SnSe2 on PtSeS by HSE06 with r2SCAN's spin-orbit shift => calculated bandgap of PtSeS 2.11 eV, calculated bandgap of SnSe2 1.45 eV
CdCl2/ZrSe3 bilayer by HSE06 with r2SCAN's spin-orbit shift => calculated bandgap of ZrSe3 1.22 eV, calculated bandgap of CdCl2 5.39 eV
Mo0.75W0.25Te2/MoTe2 bilayer by HSE06 with r2SCAN's spin-orbit shift => calculated bandgap of MoTe2 1.37 eV, calculated bandgap of Mo0.75W0.25Te2 1.33 eV
TiNBr/SnS2 bilayer by HSE06 with r2SCAN's spin-orbit shift => calculated bandgap of SnS2 2.46 eV, calculated bandgap of TiNBr 1.60 eV